Simulation summary

Calculations on Nb_W–V_S complex in free-standing monolayer 2H-WS2 with HSE06 (remark: not checked against measurements) yield a formation energy when neutral (from bcc Nb, bcc W and α-S) of 2.39 eV. Calculations on O on B's site beside Cl on N's site in free-standing monolayer h-BN with rev-vdW-DF2 (remark: the same atoms are lower as another defect; depends on the cell's size; not checked against measurements) yield a formation energy when neutral (from O2 gas, Cl2 gas, α-B and N2 gas) of 6.92 eV. Calculations on 1T-HfS2 (monolayer, free-standing), defect: C adatom with HSE06 (remark: the same atoms are lower as another defect; not checked against measurements) yield a formation energy when neutral (from graphite) of 4.52 eV. With HSE06, we obtain for Te on S's site in free-standing monolayer 2H-MoS2 (remark: not checked against measurements) a formation energy when neutral (from solid Te and α-S) of 1.04 eV. With r2SCAN+rVV10, we obtain for B-for-Se substitution in a freestanding 2H-phase WSe2 monolayer (remark: not checked against measurements) a formation energy when neutral (from α-B and solid Se) of 3.43 eV. Calculations on 1T-SnS2 (monolayer, free-standing), defect: Na adatom with rev-vdW-DF2 (remark: depends on the cell's size; not checked against measurements) yield a formation energy when neutral (from bcc Na) of -1.46 eV. Calculations on Ga-for-Se substitution in a freestanding 2H-phase MoSe2 monolayer with HSE06 (remark: a lower bound, as the guest's own compounds aren't counted; not checked against measurements) yield a formation energy when neutral (Mo-rich, with Ga from solid Ga) of 1.91 eV and a formation energy when neutral (Se-rich, with Ga from solid Ga) of 3.06 eV. Calculations on substrate-free 1L 2H-MoTe2 with one Sn adatom with HSE06 (remark: not checked against measurements) yield a formation energy when neutral (from α-Sn) of 2.31 eV.